## CrNiTe2 in P-3m1, trigonal
PBEsol results
electronic DOS in a window of about ±0.2 eV centered on the Fermi energy: 0.644 states/eV per atom
mean magnitude of the group velocity on the Fermi surface: 3.904 10⁵ m/s
spin polarization near the Fermi level: 36.03 %
maximum local spin moment: 2.625 μB

## hcp rhenium in P6_3/mmc, hexagonal, at 2.5 gigapascals
optB88-vdW results
electronic DOS in a window of about ±0.2 eV centered on the Fermi energy: 0.875 states/eV per atom
mean magnitude of the group velocity on the Fermi surface: 5.555 10⁵ m/s

## TiWRu2 in P4/mmm, -4.5% biaxial strain in the (001) plane, other dimensions held
PBEsol results
electronic DOS in a window of about ±0.2 eV centered on the Fermi energy: 0.653 states/eV per atom
mean magnitude of the group velocity on the Fermi surface: 5.225 10⁵ m/s

## Ag2ReMoO6 in R-3
PBE results
electronic DOS in a window of about ±0.2 eV centered on the Fermi energy: 0.290 states/eV per atom

## FeNi2O3 in P-3m1, trigonal
PBEsol results
remark: not the ground state; doubtful
electronic DOS in a window of about ±0.2 eV centered on the Fermi energy: 0.998 states/eV per atom
spin polarization near the Fermi level: -36.63 %

## Ta3W2Pt5 in P4/mmm, tetragonal, -2.25% biaxial strain parallel to (001)
PBE+rVV10L results
electronic DOS in a window of about ±0.2 eV centered on the Fermi energy: 0.692 states/eV per atom
total energy per atom referenced to zero strain: 24.00 meV/atom
⟨σ_∥⟩ (tension positive): -10.80 GPa

## Sn2SSe3 in P3m1
optB86b-vdW results
electronic DOS in a window of about ±0.2 eV centered on the Fermi energy: 0.436 states/eV per atom

## Hf2S3Te in P3m1, trigonal
LDA results
electronic DOS in a window of about ±0.2 eV centered on the Fermi energy: 0.391 states/eV per atom